- MoOBr3 in P42nm: r²SCAN+U+rVV10 ρ 4.59 g/cc, decomposition energy ΔE_d (compound minus competing phases) 17 meV/atom
- AgGeF3 in P213, no. 198: r²SCAN ΔE_f -1.91 eV atom⁻¹
- CsAu3Sn in Pm-3m: r²SCAN+rVV10 bulk elastic modulus 50 GPa
- CuMnInO3 in R3m, no. 160: r²SCAN+U V/N 13.6 Å³/atom
- Sr3Y2Sb4 in Pnma, no. 62: r²SCAN ΔE_f -1.23 eV atom⁻¹
- BeMoN2 in P63mc, no. 186, (0001)-oriented surface: r²SCAN (remark: may be polar) surface formation energy 2.70 J m⁻²
- LaTa4O12 in Im-3m, no. 229: r²SCAN elastic shear modulus 116.8 GPa, modulus of elasticity in tension 297 GPa
- Ag2TiNbS4 in Pmmn, no. 59: r²SCAN+rVV10 maximum on-site magnetic moment 0.35 μ_B, μ_0M 0.00 T, FM stabilisation energy against the most favourable competing order -25 meV per magnetic atom